Calculated properties

tantalum [Im-3m], exchange of a solute Ag atom with a neighboring Ta vacancy, hop length 2.86 Å, hop vector (0.5, 0.5, 0.5) in units of the lattice vectors a, b, c by RPBE (remark: not checked against measurements) -> saddle-point energy relative to the initial state 0.81 eV
W [Im-3m], jump of one solute Si atom into a neighboring W vacancy, 2.74 Å jump with fractional vector 0.5, 0.5, 0.5 by RPBE (remark: not checked against measurements) -> saddle-point energy relative to the initial state 0.23 eV
Ru [P63/mmc], jump of one solute Sb atom into a neighboring Ru vacancy, 2.64 Å jump with fractional vector 0.33, 0.67, 0.5 by PBEsol (remark: not checked against measurements) -> saddle-point energy relative to the initial state 0.86 eV
molybdenum [Im-3m], exchange of a solute Ag atom with a neighboring Mo vacancy, hop length 2.73 Å, hop vector (0.5, 0.5, 0.5) in units of the lattice vectors a, b, c by RPBE (remark: not checked against measurements) -> saddle-point energy relative to the initial state 0.53 eV